GeSiO4 (space group P-421m), (001) surface, 16.7 Å film by PBEsol → electron affinity (EA) 5.4 eV
Mn2PtNi5 intermetallic (space group P4/mmm, No. 123), copper substituting for nickel (next to 4 Mn and 8 Ni), 5% Cu doping by PBEsol → density of states within about 0.4 eV of the Fermi energy 1.083 states/eV per atom, spin polarisation near the Fermi level 16.97 %, total magnetization of the cell 36.72 μ_B, maximum local spin moment 3.242 μ_B
HfTiSe4 (space group I41/amd), (110) surface, 9.3 Å film by LDA → ionization potential 6.1 eV
C14 Laves phase BaMg2(10-10) slab, d_slab = 16.8 Å by LDA → mean NN distance 3.270 angstrom, z_max − z_min of the slab's atomic positions 14.91 angstrom, shortest interatomic distance 3.026 angstrom
wurtzite GaP(10-10) slab, d_slab = 10.0 Å by HSE06@PBE → electron affinity (EA) 3.6 eV; vs experiment: GaP (cubic, F-43m): electron affinity = 3.8 eV
L10-ordered MnGa(110) slab, d_slab = 11.3 Å by LDA (remark: doubtful: it includes the strain energy of another functional's geometry) → specific surface energy 1.8 J m-2
hexagonal HfB2, oxygen substituting for boron, sublattice concentration 1/16 by r2SCAN → ΔE_sub 1.9 eV
HfTiVN3 (space group P3m1), neutral Ti vacancy, 24-atom cell by r2SCAN → average outward movement of the atoms coordinating the defect site 0.065 angstrom, largest displacement of a host atom 0.194 angstrom
ordered Sn0.5Ge0.5O2(100) slab (space group Cmmm, No. 65), d_slab = 16.3 Å by RPBE → electron affinity (EA) 7.1 eV
Zn3HgS4 (space group P-43m) by MACE-MPA-0 (machine-learned potential) → cell volume per atom 22 Å3/atom
Zr2Co6Cu6P7 (zirconium cobalt copper phosphide) (space group Pm, No. 6), carbon substituting for phosphorus (site 6 of 7), 7.14% C doping by PBE → density of states within about 0.4 eV of the Fermi energy 0.547 states/eV per atom, spin polarisation near the Fermi level -1.91 %, total magnetization of the cell 3.026 μ_B, maximum local spin moment 0.530 μ_B
Hg2AsI (space group R3m, No. 160) by PET-OMAD-S (machine-learned potential) (remark: without LO-TO splitting) → highest optical phonon frequency at Γ 197 cm-1
beta-Sn(001) slab, d_slab = 11.1 Å by r2SCAN → specific surface energy 0.5 J m-2; vs experiment: Sn (I41/amd): mean surface energy = 0.68 J/m² (solid at melting point)
ordered Sn0.25Ge0.75Te (space group R3m, No. 160) by PET-OMAD-S (machine-learned potential) → cell volume per atom 28 Å3/atom
CoCrSi2 (cobalt chromium silicide) (space group P2_1, No. 4) by MACE-MPA-0 (machine-learned potential) → heat of formation -0.4 eV per atom
Cd2SSe (space group R3m), (11-20) surface, 6.4 Å film by PBEsol → computed Eg^dir 1.588 eV